First-principles data

- Ni1 Ru3 Si2 (P-4m2): hybrid DFT (HSE06) bulk modulus 227 GPa
- Ta1 W4 (R-3m), +2% isotropic strain within the (11-20) plane: DFT-PBEsol volume 16.4 Å³/atom
- Al4 Pd1 Si1 (R-3m): DFT (r2SCAN) resistivity from phonons at 300 K (in the basal plane) 11.76 μΩ cm, resistivity from phonons at 300 K (along c) 30.17 μΩ cm, electron-phonon coupling constant λ 0.493, electrons' mean free path at 300 K 9.484 nm
- La2Co4ZnGe3 (P-4m2): DFT (r2SCAN) (remark: without LO-TO splitting) top optical phonon 251 cm-1
- Al1 In3 N7 Sc3 (R3m): MACE-MPA-0 (machine-learned potential) lowest optical phonon at the zone centre (negative if imaginary) 64.64 cm⁻¹
- Hf4ZnGa (I422): DFT (r2SCAN) resistivity from phonons at 300 K (in the basal plane) 101.6 μΩ cm, resistivity from phonons at 300 K (along c) 35.50 μΩ cm, electron-phonon coupling constant λ 0.609, electrons' mean free path at 300 K 2.517 nm
- As1 Cd1 Ge1 Sb1 (Cc), +1% isotropic strain within the (100) plane: DFT (r2SCAN) lowest optical phonon at the zone centre (negative if imaginary) 41.92 cm⁻¹
- Ga2 O4 Sr1 (P21): DFT-PBEsol bulk modulus 68 GPa